Calculated properties

| Compound | Symmetry | Theory | Hole mass (harmonic mean over directions) [m_e] |
|---|---|---|---|
| In2Al3P4As | R3m | PBEsol | 0.249 |